First-principles data

With r2SCAN meta-GGA, we obtain for O_i near the a-Al2O3/a-In3GaZn2O8 interface (2.9 Å into the amorphous Al2O3 from interface 2, bonded to 2 Al + 1 In at charge +2, bonded to 2 Al + 1 Zn at charge -2, Fermi level at the VBM of amorphous In3GaZn2O8, against O2 molecules) (remark: one site in one model; the defect moves or rebonds away from this site; not checked against measurements) a ΔEf, charge state 0 of 1.06 eV.

Calculations on an O atom (bonded to 2 Ga and 2 Zn; 3.73 Å from the defect) at an O vacancy holding one H (charge +1; as H on metal; the missing O was bonded to 1 Ga and 3 Zn; nearest metals Zn at 1.9 Å, Ga at 2.0 Å, Zn at 2.0 Å, Zn at 2.4 Å and Zn at 3.1 Å) in a-Ga-Zn-O (cation ratio Ga:Zn = 1:5) with r2SCAN meta-GGA (remark: such values missed their lab check; a learned potential made the glass) yield a ¹⁷O quadrupolar coupling constant C_Q of 4.23 MHz and an asymmetry parameter η of the electric field gradient tensor of 0.35.

With HSE06 on r2SCAN geometries, we obtain for a Zn atom (neighbours O at 1.86, 2.00, 2.09 and 2.29 Å; nearest metal Ga at 2.85 Å; 3.85 Å from the defect) at an O vacancy (charge +2; the missing O was bonded to 2 Ga and 2 Zn; nearest metals Ga at 2.1 Å, Ga at 2.3 Å, Zn at 2.4 Å, Zn at 2.7 Å and Ga at 3.6 Å) in a-Ga-Zn-O (cation ratio Ga:Zn = 2:1) (remark: such values missed their lab check; a learned potential made the glass; the sign means little, as η is near 1) a ⁶⁷Zn quadrupole coupling constant (C_Q) of -36.6 MHz and an asymmetry parameter η of the electric field gradient tensor of 0.84.

Calculations on a Mo atom (bonded to O and 4 Cl) of intact adsorbed MoOCl4 on Si(100)-(2×1) with two H atoms per dimer, one at each end (adsorption density 0.85 nm⁻²) with PBEsol ΔSCF on r2SCAN+rVV10 geometries (remark: its lab check passed, but had no case like this; partly dissociated, with a bond stretched by over 18%; its calibration, in a metal, may not carry over; at best metastable, as a reacted form is lower; a bond of the surface opens; less sure, as electrons probably drifted into a level that the hole pulls down; about the mean of a spin-split line; functionals disagree widely; less sure for a transition metal in a compound) yield a Mo 3d5/2 binding energy (referenced to the vacuum level of the adsorbate-free surface, calibrated to one measured line) of 234.70 eV.

Calculations on an In atom (bonded to 6 O; 3.77 Å from the defect) at an O vacancy with one H 4.4 Å away (charge +1; as H on metal; the missing O was bonded to 2 Ga and 1 Zn; the metals nearest to the vacant site are Ga at 1.8 Å, Ga at 2.0 Å, Zn at 2.7 Å, Zn at 2.9 Å and Zn at 3.2 Å) in amorphous InGaZnO4 (cooled at 3 K/ps) with HSE06 on r2SCAN geometries (remark: such values missed their lab check, which had only other elements; a learned potential made the glass) yield a nuclear quadrupole interaction constant C_Q(¹¹⁵In) of -210 MHz.

With DFT (PBEsol), we obtain for interstitial Cu in C (Fd-3m) (neutral, 1 unpaired electron) (remark: rough, as its electronic state depends on the k-points; the force constants are rough) an on-site IFC of Cu (softest axis) of 7.8 eV/Å², an intermediate principal value of the onsite force-constant tensor Φii of the copper atom of 36.4 eV/Å² and an on-site force constant of Cu along the stiffest direction of 70.5 eV/Å².

With r2SCAN-D4/SMD//B3LYP-D4, we obtain for H2O2-induced Zr–N bond breaking without O–O dissociation at an oxidized zirconium nitride surface in water (cluster model: ZrF3-NHZr(OH)3) (3 added explicit waters, c(etchant) = 1 mol/L, via initial addition of the new group to the metal) (remark: this method missed its lab check; includes the metal's uptake of water; the metal may hold too few waters; forms with a further bridge, which can be much lower, were left out) a Gibbs free energy of the product complex relative to the separated reactants at 25 °C of -247.1 kJ/mol.

With transition-state theory on HSE06-D3(BJ)//r2SCAN+rVV10, we obtain for the reaction O-H* + O-Sn(NMe2)3* → (O)2Sn(NMe2)2* + HNMe2 (later ligand exchange; following O-H* + Sn(NMe2)4 → O-Sn(NMe2)3* + HNMe2; the grafted Sn is bonded to two O and one OH of the surface) on hydroxylated m-HfO2(001) with 7.6 bridging OH per nm² (simulation box cross-sectional area: 1.06 nm2) (remark: r2SCAN+rVV10 missed its lab check on barriers) a base-10 logarithm of the rate constant in s⁻¹ for crossing the activation barrier at 100 °C of 8.1, a base-10 logarithm of the rate constant in s⁻¹ for crossing the activation barrier at 200 °C of 9.1, a base-10 logarithm of the rate constant in s⁻¹ for crossing the activation barrier at 300 °C of 9.7 and a base-10 logarithm of the rate constant in s⁻¹ for crossing the activation barrier at 400 °C of 10.1.

Calculations on a Cl atom (in ClGa; bonded to Ga; accepting an H bond from O) of the adsorbed product of the step O-GaCl2* + H → O-GaCl* + HCl (earlier: GaCl3 monomer binds at O-H and loses Cl as HCl) on OH-terminated α-cristobalite SiO2(101) bearing 4.9 single Si–OH groups per square nanometer (adsorption density 0.61 nm⁻²) with PBEsol ΔSCF on r2SCAN+rVV10 geometries (remark: its lab check passed, but had no case like this; the product may have lower forms) yield a Cl 2p3/2 binding energy (referenced to the vacuum level of the adsorbate-free surface, calibrated to one measured line) of 204.78 eV.

Calculations on the gas-phase protolysis PtH(CH3)(cod) + H2 → PtH2(cod) + CH4 (cod: 1,5-cyclooctadiene) with PW6B95-D3(BJ)//ωB97X-D3(BJ) (remark: the same calculation in ωB97M-V missed its lab check on activation energies) yield an enthalpy of the singlet transition state for step 2 of 2 relative to the separated reactants at 298 K of 113.5 kJ/mol.

Calculations on EtOH adsorbed on InP(100)-(2×2), ending in P dimers with one H each (coverage 0.72 per nm², intact) with rev-vdW-DF2//r2SCAN+rVV10 (remark: not checked against measurements) yield a binding energy to the surface (negative if bound) of -0.50 eV.

Calculations on the gas-phase proton-transfer reaction BCl(CH3)2 + HCl → BCl2CH3 + CH4 with r2SCAN-D4//ωB97X-D3(BJ) yield a 298 K reaction enthalpy of -81.6 kJ/mol.

With LAK on r2SCAN geometries, we obtain for an O atom (bonded to 1 In and 3 Zn; 3.36 Å from the defect) at an O vacancy with one H 2.9 Å away (charge -1; as H on metal; the missing O was bonded to 4 Zn; the metals nearest to the vacant site are Zn at 1.5 Å, Zn at 1.6 Å, Zn at 1.8 Å, Zn at 2.3 Å and Zn at 3.2 Å) in a-In-Zn-O (cation ratio In:Zn = 1:2) (remark: such values missed their lab check; a learned potential made the glass; it may ionize in a larger cell; metals trap two of the electrons, and in HSE06 such forms are almost never as stable as charge +1) a ¹⁷O quadrupolar coupling constant C_Q of -1.25 MHz.

With r2SCAN+rVV10, we obtain for a gain peak (mostly the C-H stretch of CH bonded to two C and Ru) in the infrared difference spectrum (after less before, reacting groups only, field normal to the surface, 20 cm-1 line width) of the step Ru(EtCp)2 → C14H17Ru* + H* (Ru(EtCp)2 dissociates at a C-H bond of an ethyl's CH3) on bare (111)-oriented Ir (computational cell 1.0 nm² in area) (remark: such values missed their lab check in r2SCAN+rVV10; the product may have lower forms) a harmonic frequency of 3228 cm^-1.

With r2SCAN+rVV10 on r2SCAN geometries, we obtain for decohesion between adjacent (10-14) planes in AlN (P6_3mc) (wurtzite, cleavage between layers 0.38 Å apart, Al/Al terminations) (remark: not checked against measurements) a critical stress σc for rigid cleavage, estimated at the r²SCAN peak-stress opening of 53.8 GPa.

With rev-vdW-DF2, we obtain for Ti(cyclo[CCHCHCHCHCH])(C6H6) adsorbed on Si/Ti-terminated Ti5Si3(0001) (remark: this method missed its lab check; the program warned about an electronic state) a formation energy relative to Ti(s), CH4(g) and H2(g) of 8.76 eV.

Calculations on the gas-phase proton-transfer reaction HfCl3F + HCl → HfCl4 + HF with r2SCAN-D4//ωB97X-D3(BJ) (remark: the same calculation in ωB97M-V missed its lab check on activation energies; the saddle lies below the separated products) yield a Δ‡H at 298 K (singlet PES, referenced to separated reactants) of 9.9 kJ/mol.

With r2SCAN+rVV10, we obtain for SiHMe3 adsorbed on hydroxylated wurtzite ZnO(0001), with 5.6 bridging OH per nm² (coverage 0.92 × 10¹⁴ cm⁻², molecular state) (remark: the slab has an unscreened polarization field; at best metastable, as a reacted form is lower in r2SCAN+rVV10) a Bader charge on the adsorbate (net, positive for electron loss) of -0.01 e and an adsorption-induced vacuum level shift of -0.11 eV.

With PBEsol on HSE06 geometries, we obtain for a F_O-Hf_Ge pair in alpha-quartz GeO2 (P3_121) (charge 0, spin 1/2, about C1 symmetry, nucleus: O with 2 Ge at 1.74 to 1.75 Å, 3.37 Å from the atom with the most spin) (remark: this charge is never the stable one) an isotropic ¹⁷O hyperfine constant A_iso of -13.4 MHz, a ¹⁷O dipolar hyperfine coupling T (A∥ = a_iso + 2T) of -0.90 MHz, an e²qQ/h for ¹⁷O of -6.98 MHz and an atomic spin population (Voronoi partitioning) of 0.017 electrons.

With r2SCAN meta-GGA, we obtain for interstitial H near the SiO2/4H-SiC interfaces on both polar faces (model 3) (2.3 Å into the 4H-SiC from interface 2, the C face, (000-1), of 4H-SiC against SiO2, bonded to 1 C at charge +1, bonded to 3 Si at charge -1) (remark: one site in one model; a metastable level in HSE06; its depth differs with its charge; the same calculation in HSE06 missed its lab check) a 0/-1 CTL referenced to the 4H-SiC VBM of 1.18 eV.

With rev-vdW-DF2 on r2SCAN+rVV10 geometries, we obtain for the reaction As-Se + NH3 → As-NH2 + H-Se of one molecule with one As-Se bond in non-crystalline As2Se3 (for one representative 2.42 Å As–Se bond, attacked As coordinated by 3 Se, leaving Se by 2 As, As–Se–As angle 100°) (remark: barely checked against measurements; a learned potential made the glass; probably about 0.2 eV too low, to judge by coupled cluster on molecules) an energy of the activated complex relative to the free gas and the bare glass of 1.49 eV and a transition-state energy above the molecule's lowest state beside the bond of 1.20 eV.

With DFT (PBEsol), we obtain for Nb_5/ML-WS2 (ML = monolayer) (lowest-lying isomer found, unreacted with the support) (remark: the same calculation in r2SCAN+rVV10 missed its lab check; the intact adatom is only metastable) an energy gain per atom on clustering of isolated adatoms (positive if clustering is favourable) of 2.56 eV and a reaction energy for cluster(N) → cluster(N−1) + isolated adatom, all adsorbed of 3.47 eV.

With B3LYP-D4/C-PCM, we obtain for the intermediate in the aqueous cleavage of the Si-O bond of Si(OH)2-O in the ring Si(OH)2O(SiH2O)3 (a cluster model of SiO2) by H2F3⁻ (3 further explicit waters, etchant at 1 mol/L, associative path; at this point: adduct) a length of the Si–O bond to the leaving group of 1.792 Å, a new-bond length d(Si–F) of 1.707 Å and an angle θ between the newly formed bond and the bond to the leaving group (LG) of 176 °.

Calculations on Mn migration by the vacancy mechanism in Ru2Al3 (I4/mmm) (on Ru's site, paired with a vacancy of Ru) with r2SCAN meta-GGA (remark: not checked against measurements; an upper bound; activation energies built on it missed their lab check) yield an Em in the (001) plane of 3.28 eV, an upper limit on the migration energy for diffusion in all three dimensions of 6.58 eV and an energy of the highest solute–vacancy exchange transition state above the lowest-energy solute–vacancy pair of 2.57 eV.

Calculations on one impact of a neutral 50 eV Ar atom on reconstructed bare β-Si3N4(0001) (impact along the surface normal, aimed at 0.1 Å from the centre of the broadest gap between the top-lying atoms, b = 0.24 Å relative to N 1.7 Å below the top and b = 1.54 Å relative to Si 1.9 Å below the top, slab at 0 K, at the peak of the force on the projectile) with r2SCAN molecular dynamics (remark: one trajectory, not a mean) yield a force on the incident particle of 28.9 eV/Å, a projectile–nearest N distance of 1.59 Å and an Ek(projectile) of 35.46 eV.

Calculations on a hydroxyl's O at interstitial H (charge +1) in a-In-Zn-O (cation ratio In:Zn = 5:1) with HSE06 ΔSCF on r2SCAN geometries (remark: a learned potential made the glass; some sites include a lasting rearrangement of the glass) yield a 1σ spread of the O 1s core-level binding-energy shift over 28 sites of 0.33 eV.

Calculations on a P_N-Vac_Ga pair in hexagonal GaN (total magnetic moment 0 μB for q = -1 and 1 μB for q = -2) with HSE06 hybrid DFT (remark: the same atoms are lower as another defect) yield a ΔQ (-1/-2) of 3.99 amu^½ Å and a maximum displacement of any atom between the q = -1 and q = -2 geometries of 0.51 Å.

With transition-state theory with Eckart tunneling on PW6B95-D3(BJ)//ωB97X-D3(BJ), we obtain for MoO2I2(g) + CH3CH(CH3)OH(g) → MoO2(CH3CH(CH3)O)I(g) + HI(g) (remark: the same calculation in ωB97M-V missed its lab check on rates) a log₁₀[k∞(100 °C)/(cm³ molec⁻¹ s⁻¹)] of -20.5, a log₁₀[k∞(200 °C)/(cm³ molec⁻¹ s⁻¹)] of -19.5, a log₁₀[k∞(300 °C)/(cm³ molec⁻¹ s⁻¹)] of -18.8 and a log₁₀[k∞(400 °C)/(cm³ molec⁻¹ s⁻¹)] of -18.3.

With r2SCAN meta-GGA, we obtain for a Zn atom (bonded to 4 O and 1 H; to 6 O without the defect; 1.92 Å from the defect) at an O vacancy holding one H (charge -1; as H on metal; the missing O was bonded to 1 In and 3 Zn; nearest metals Zn at 1.7 Å, Zn at 1.9 Å, In at 2.0 Å, Zn at 2.1 Å and Zn at 3.3 Å) in amorphous In-Ga-Zn-O (In:Ga:Zn = 3:1:2) (remark: not checked against measurements; a learned potential made the glass; it may ionize in a larger cell; metals trap two of the electrons, and in HSE06 such forms are almost never as stable as charge +1; without the cell's charged background, about 0.2 eV higher per unit of positive charge; with the core hole its sign may differ) an initial-state Zn 1s core-level binding energy shift relative to the Zn average in the defect-free film of 0.29 eV and an initial-state ΔBE(Zn 1s) vs. the same atom without the defect of 0.63 eV.

With DFT (PBEsol), we obtain for the IrAl(110)/O-terminated α-quartz SiO2(0001) coincidence interface with Si substituted on Al sites (1.27 nm² of interface per solute atom, surface cell ratio 10:6, relative rotation 0°, residual SiO2 strain 1.4% / -0.6%) (remark: the same calculation in r2SCAN missed its lab check; an idealized interface, with no sites tried inside the SiO2; the partner has distorted; the conductor would break within itself first; the fracture surfaces are metastable; the bare oxygen-rich face may have a lower form) a Rice-Wang change in cleavage work per impurity atom (negative when embrittling), impurity left on the IrAl side of the cleaved interface of -0.38 eV.

With HSE06-D3(BJ)//r2SCAN+rVV10, we obtain for the etch step CCl4(g) → CCl3 (near the surface, with no covalent bond to it) + Cl (on 1 Al), with the surface's Al-O formed, where the CCl3 is held as a cation (CCl4 breaking its C-Cl bond) on pristine amorphous Al2O3 (simulation box with 1.11 nm² in-plane area) (remark: not checked against measurements; one patch of a glass that a learned potential made) a barrier height ΔE‡ above the adsorbed pre-reaction complex of 0.50 eV, a ΔE‡ measured from the separated reactants of -0.23 eV, a backward activation energy Ea,b of 0.18 eV and an effective barrier (largest energy rise from an earlier to a later state along the pathway) of 0.50 eV.

Calculations on SnS-structured monolayer SnSiSSe with Si and S uppermost and Sn and Se lowermost (nonpolar reference, fully relaxed) with r2SCAN+rVV10 (remark: not checked against measurements; the gap closes away from the polar form, so it's sensitive to the k-mesh) yield an energy relative to the polar phase of 454.72 meV per 4-atom cell.